First-principles data

## InGaZnO4 (amorphous, quench rate = 3 K/ps), O atom (bonded to 3 In and 1 Ga; to 2 In and 1 Ga without the defect; 2.58 Å from the defect) at an O vacancy with one H 4.4 Å away (charge +1; as H on metal; the missing O was bonded to 2 Ga and 1 Zn; the metals nearest to the vacant site are Ga at 1.8 Å, Ga at 2.0 Å, Zn at 2.7 Å, Zn at 2.9 Å and Zn at 3.2 Å)
DFT-r2SCAN results
remark: not checked against measurements; a learned potential made the glass; without the cell's charged background, about 0.2 eV higher per unit of positive charge; with the core hole its sign may differ
initial-state contribution to the O 1s binding energy shift from the average over O atoms in the defect-free film: 0.18 eV
initial-state contribution to the O 1s binding energy shift, referenced to the same atom with no defect present: 0.13 eV

## amorphous In-Zn oxide (In:Zn = 1:2), O atom (bonded to 1 In and 3 Zn; 3.07 Å from the defect) at an O vacancy with one H 2.9 Å away (charge -1; as H on metal; the missing O was bonded to 4 Zn; the metals nearest to the vacant site are Zn at 1.5 Å, Zn at 1.6 Å, Zn at 1.8 Å, Zn at 2.3 Å and Zn at 3.2 Å)
DFT-r2SCAN results
remark: not checked against measurements; a learned potential made the glass; it may ionize in a larger cell; metals trap two of the electrons, and in HSE06 such forms are almost never as stable as charge +1; without the cell's charged background, about 0.2 eV higher per unit of positive charge; with the core hole its sign may differ
initial-state contribution to the O 1s binding energy shift from the average over O atoms in the defect-free film: 0.24 eV
initial-state contribution to the O 1s binding energy shift, referenced to the same atom with no defect present: -0.05 eV

## amorphous Ga-Zn oxide (Ga:Zn = 1:1), O atom (bonded to 1 Ga and 2 Zn; 3.87 Å from the defect) at an O vacancy holding two H (charge +2; as one H on metal and a hydroxyl; the missing O was bonded to 1 Ga and 2 Zn; nearest metals Ga at 1.7 Å, Zn at 2.1 Å, Zn at 2.1 Å, Zn at 2.9 Å and Zn at 3.8 Å)
DFT-r2SCAN results
remark: not checked against measurements; a learned potential made the glass; without the cell's charged background, about 0.2 eV higher per unit of positive charge; with the core hole its sign may differ
initial-state contribution to the O 1s binding energy shift from the average over O atoms in the defect-free film: -0.11 eV
initial-state contribution to the O 1s binding energy shift, referenced to the same atom with no defect present: 0.31 eV

## amorphous In-Ga-Zn oxide (In:Ga:Zn = 2:3:1), O atom (bonded to 2 In, 1 Ga and 1 Zn; to 1 In, 1 Ga and 1 Zn without the defect; 3.08 Å from the defect) at an O vacancy holding one H (charge +1; as H on metal; the missing O was bonded to 1 In, 1 Ga and 2 Zn; nearest metals Zn at 1.9 Å, Zn at 2.0 Å, Ga at 2.1 Å, In at 2.4 Å and In at 3.3 Å)
DFT-r2SCAN results
remark: not checked against measurements; a learned potential made the glass; without the cell's charged background, about 0.2 eV higher per unit of positive charge; with the core hole its sign may differ
initial-state contribution to the O 1s binding energy shift from the average over O atoms in the defect-free film: -0.25 eV
initial-state contribution to the O 1s binding energy shift, referenced to the same atom with no defect present: 0.07 eV

## amorphous oxide of In and Ga in the atomic ratio 2:1, O atom (bonded to 2 In and 2 Ga; 3.54 Å from the defect) at two interstitial H from a split H2 (charge 0; as one H on metal and a hydroxyl; the metals nearest to either H are In at 1.8 Å, Ga at 2.6 Å, In at 2.7 Å, In at 2.7 Å and In at 2.8 Å)
DFT-r2SCAN results
remark: not checked against measurements; a learned potential made the glass; with the core hole its sign may differ
initial-state contribution to the O 1s binding energy shift from the average over O atoms in the defect-free film: 0.25 eV
initial-state contribution to the O 1s binding energy shift, referenced to the same atom with no defect present: -0.03 eV

## amorphous phase of In-Ga-Zn-O with 2:1:3 cation stoichiometry, O atom (bonded to 2 In and 1 Zn; 3.27 Å from the defect) at an O vacancy holding one H (charge +1; as H on metal; the missing O was bonded to 4 In; nearest metals In at 2.1 Å, In at 2.2 Å, In at 2.4 Å, In at 2.7 Å and Zn at 3.0 Å)
DFT-r2SCAN results
remark: not checked against measurements; a learned potential made the glass; without the cell's charged background, about 0.2 eV higher per unit of positive charge; with the core hole its sign may differ
initial-state contribution to the O 1s binding energy shift from the average over O atoms in the defect-free film: -0.44 eV
initial-state contribution to the O 1s binding energy shift, referenced to the same atom with no defect present: 0.09 eV

## amorphous In-Ga-Zn oxide (In:Ga:Zn = 3:2:1), O atom (bonded to 2 In, 1 Ga and 1 Zn; to 1 In, 1 Ga and 1 Zn without the defect; 3.86 Å from the defect) at an O vacancy (charge +2; the missing O was bonded to 1 In, 1 Ga and 1 Zn; nearest metals In at 2.2 Å, Ga at 2.5 Å, Zn at 2.7 Å, Zn at 2.7 Å and In at 3.5 Å)
DFT-r2SCAN results
remark: not checked against measurements; a learned potential made the glass; without the cell's charged background, about 0.2 eV higher per unit of positive charge; with the core hole its sign may differ
initial-state contribution to the O 1s binding energy shift from the average over O atoms in the defect-free film: -0.04 eV
initial-state contribution to the O 1s binding energy shift, referenced to the same atom with no defect present: 0.11 eV

## amorphous oxide of In and Ga in the atomic ratio 1:1, O atom (of a hydroxyl; neighbours Ga at 2.10 Å (which has 5 O), In at 2.19 Å (6 O), In at 2.28 Å (6 O); H at 0.975 Å; 0.98 Å from the defect) at interstitial H (charge +1; as a hydroxyl; nearest metals In at 2.5 Å, Ga at 2.7 Å, In at 2.7 Å, In at 2.8 Å and Ga at 2.9 Å)
DFT-r2SCAN results
remark: not checked against measurements; a learned potential made the glass; without the cell's charged background, about 0.2 eV higher per unit of positive charge; with the core hole its sign may differ
initial-state contribution to the O 1s binding energy shift from the average over O atoms in the defect-free film: 0.68 eV
initial-state contribution to the O 1s binding energy shift, referenced to the same atom with no defect present: 1.53 eV

## amorphous phase of In-Ga-Zn-O with 5:1:3 cation stoichiometry, O atom (bonded to 1 In and 3 Zn; 3.59 Å from the defect) at an O vacancy with one H 3.7 Å away (charge +1; as H on metal; the missing O was bonded to 3 In and 1 Zn; the metals nearest to the vacant site are Zn at 1.6 Å, In at 2.1 Å, In at 2.6 Å, Zn at 3.0 Å and In at 3.0 Å)
DFT-r2SCAN results
remark: not checked against measurements; a learned potential made the glass; without the cell's charged background, about 0.2 eV higher per unit of positive charge; with the core hole its sign may differ
initial-state contribution to the O 1s binding energy shift from the average over O atoms in the defect-free film: -0.12 eV
initial-state contribution to the O 1s binding energy shift, referenced to the same atom with no defect present: -0.35 eV

## amorphous oxide of In and Ga in the atomic ratio 1:2, O atom (bonded to 3 Ga; 2.35 Å from the defect) at an O vacancy (charge 0; the missing O was bonded to 2 Ga; nearest metals Ga at 1.6 Å, Ga at 1.7 Å, Ga at 2.6 Å, In at 3.3 Å and In at 3.5 Å)
DFT-r2SCAN results
remark: not checked against measurements; a learned potential made the glass; with the core hole its sign may differ
initial-state contribution to the O 1s binding energy shift from the average over O atoms in the defect-free film: -0.12 eV
initial-state contribution to the O 1s binding energy shift, referenced to the same atom with no defect present: 0.07 eV

## amorphous oxide of Ga and Zn in the atomic ratio 5:1, O atom (bonded to 2 Ga and 1 Zn; 3.58 Å from the defect) at interstitial H (charge +1; as a hydroxyl; nearest metals Ga at 2.3 Å, Ga at 2.8 Å, Ga at 2.9 Å, Zn at 2.9 Å and Ga at 3.1 Å)
DFT-r2SCAN results
remark: not checked against measurements; a learned potential made the glass; without the cell's charged background, about 0.2 eV higher per unit of positive charge; with the core hole its sign may differ
initial-state contribution to the O 1s binding energy shift from the average over O atoms in the defect-free film: 0.16 eV
initial-state contribution to the O 1s binding energy shift, referenced to the same atom with no defect present: 0.24 eV

## amorphous oxide of In and Ga in the atomic ratio 1:5, O atom (bonded to 3 Ga; 3.38 Å from the defect) at an O vacancy (charge 0; the missing O was bonded to 4 Ga; nearest metals Ga at 1.5 Å, Ga at 2.0 Å, Ga at 2.3 Å, Ga at 2.4 Å and Ga at 3.3 Å)
DFT-r2SCAN results
remark: not checked against measurements; a learned potential made the glass; with the core hole its sign may differ
initial-state contribution to the O 1s binding energy shift from the average over O atoms in the defect-free film: 0.19 eV
initial-state contribution to the O 1s binding energy shift, referenced to the same atom with no defect present: -0.36 eV

## amorphous phase of In-Ga-Zn-O with 2:1:1 cation stoichiometry, O atom (neighbours In at 2.07 Å (which has 7 O), In at 2.11 Å (5 O), In at 2.11 Å (5 O); 2.39 Å from the defect) at an O vacancy holding one H (charge -1; as H on metal; the missing O was bonded to 1 In, 2 Ga and 1 Zn; nearest metals Ga at 1.6 Å, Ga at 1.6 Å, Zn at 2.1 Å, In at 2.1 Å and In at 3.7 Å)
DFT-r2SCAN results
remark: not checked against measurements; a learned potential made the glass; it may ionize in a larger cell; metals trap two of the electrons, and in HSE06 such forms are almost never as stable as charge +1; without the cell's charged background, about 0.2 eV higher per unit of positive charge; with the core hole its sign may differ
initial-state contribution to the O 1s binding energy shift from the average over O atoms in the defect-free film: -0.25 eV
initial-state contribution to the O 1s binding energy shift, referenced to the same atom with no defect present: -0.51 eV

## amorphous phase of In-Ga-Zn-O with 3:1:2 cation stoichiometry, O atom (bonded to 3 In and 1 Ga; 3.07 Å from the defect) at an O vacancy holding one H (charge +1; as H on metal; the missing O was bonded to 1 In and 2 Zn; nearest metals Zn at 1.9 Å, Zn at 2.0 Å, In at 2.1 Å, In at 3.3 Å and Ga at 3.4 Å)
DFT-r2SCAN results
remark: not checked against measurements; a learned potential made the glass; without the cell's charged background, about 0.2 eV higher per unit of positive charge; with the core hole its sign may differ
initial-state contribution to the O 1s binding energy shift from the average over O atoms in the defect-free film: 0.63 eV
initial-state contribution to the O 1s binding energy shift, referenced to the same atom with no defect present: 0.23 eV

## amorphous oxide of In and Ga in the atomic ratio 3:1, O atom (bonded to 2 In and 1 Ga; 3.72 Å from the defect) at interstitial H (charge +1; as a hydroxyl; nearest metals Ga at 2.5 Å, In at 2.5 Å, In at 2.6 Å, In at 2.6 Å and In at 3.1 Å)
DFT-r2SCAN results
remark: not checked against measurements; a learned potential made the glass; without the cell's charged background, about 0.2 eV higher per unit of positive charge; with the core hole its sign may differ
initial-state contribution to the O 1s binding energy shift from the average over O atoms in the defect-free film: -0.21 eV
initial-state contribution to the O 1s binding energy shift, referenced to the same atom with no defect present: 0.04 eV

## amorphous-phase In2O3, O atom (bonded to 4 In; 3.44 Å from the defect) at interstitial H (charge -1; as H on metal; nearest metals In at 2.0 Å, In at 2.1 Å, In at 2.4 Å, In at 2.8 Å and In at 3.3 Å)
DFT-r2SCAN results
remark: not checked against measurements; a learned potential made the glass; usually not the lowest form at this charge; without the cell's charged background, about 0.2 eV higher per unit of positive charge; with the core hole its sign may differ
initial-state contribution to the O 1s binding energy shift from the average over O atoms in the defect-free film: 0.01 eV
initial-state contribution to the O 1s binding energy shift, referenced to the same atom with no defect present: 0.07 eV